Computed values

| Compound | Space group | Case | Theory | Remark | Effective mass of electrons [m_e] | measured |
|---|---|---|---|---|---|---|
| CdMg3S3Se3Zn2 | P31m | uniaxial strain ∥ [0001]: +2.4% | r2SCAN+D4 | - | 0.18 | - |
| Ge2Te5Y2 | P-3m1 | - | r2SCAN+SOC | - | 0.23 | - |
| ordered Ba0.5Sr0.5TiO3 | Amm2 | - | TPSS | - | 0.61 | - |
| CdZnS2 | P3m1 | +1% biaxial strain in the (0001) plane | GGA-PBEsol | - | 0.14 | - |
| Na3NbO8 | I-42m | - | r²SCAN | - | 2.43 | - |
| ordered Ta0.5Nb0.5N | Imm2 | - | GGA-PBEsol | - | 0.46 | - |
| O2PbSn | P4/nmm | - | rev-vdW-DF2 | - | 0.31 | - |
| KInS2 | R-3m | -0.75% biaxial strain in the (0001) plane | TASK | - | 0.51 | - |
| AlGa5N6 | R3 | uniaxial strain ∥ [0001]: -0.8% | GGA-PBE | - | 0.19 | - |
| AlGaO3 | R3m | +1% equibiaxial strain in (0001) | PBE+D4 | - | 0.31 | - |
| AlGaInP3 | P3m1 | - | PBEsol+D3(BJ) | - | 0.12 | - |
| Ba2O6PbTi | Amm2 | - | LAK | - | 0.45 | - |
| paraelectric Bi2O9SrTa2 | I4/mmm | at 4 GPa | GGA-PBEsol | - | 0.41 | - |
| CaO3Ti | R3m | - | r²SCAN | - | 0.94 | - |
| Mg6S4SeTe | P3 | -2.4% equibiaxial strain in (0001) | GGA-PBEsol | - | 0.23 | - |
| CdO3Sn | R32 | -1.5% equibiaxial strain in (11-20) | GGA-PBE | - | 0.15 | - |
| AlGa2N5Y2 | R-3m | - | GGA-PBEsol | - | 0.33 | - |
| MgCd2ZnS4 | P3m1 | -0.8% uniaxial strain along [11-20] | GGA-PBEsol | - | 0.17 | - |
| Hf2O9Pb3Zr | P4/mmm | - | GGA-PBE | doubtful | 0.28 | - |
| HfPtS4 | P2/m | -1.2% equibiaxial strain in (100) | GGA-PBE | - | 0.43 | - |
| Cl6CsKTe | F-43m | - | r2SCAN+D3(BJ) | - | 0.67 | - |
| Li6CdO4 | P42/nmc | - | LDA (VWN) | - | 0.54 | - |
| Ba3O9Ti2Zr | Cmmm | -2.4% (001) biaxial strain, out-of-plane dimension fixed | revTPSS | - | 0.60 | - |
| C5GeSi6 | P31m | uniaxial strain ∥ [11-20]: +3% | r²SCAN | - | 0.32 | - |
| BiNbO6Pb2 | Pmm2 | - | MS2 | - | 0.57 | - |
| Lu3NbO7 | Cmcm | at the lattice parameters of La3NbO7 | GGA-PBE | doubtful | 1.02 | - |
| rhombohedral BaO3Ti | R3m | uniaxial strain ∥ [0001]: +1.6% | GGA-PBEsol | doubtful | 1.18 | unstrained BaO3Ti (phase not stated): electron mass 10 m_e (smallest effective mass, slightly oxygen-deficient) |
| BGa2P3 | P3m1 | - | SCAN | - | 0.38 | - |
| BeCd2HgSe4 | Pm | - | SCAN | - | 0.09 | - |
| Al2BN4Y | Pm | - | GGA-PBE | - | 0.34 | - |
| ordered Ge2.5Si0.5N4 | I-4 | +1% equibiaxial strain in (001) | DFT-LDA | - | 0.26 | - |
| BaIn2Te4 | - | 2D sheet | GLLB-SC | - | 0.32 | - |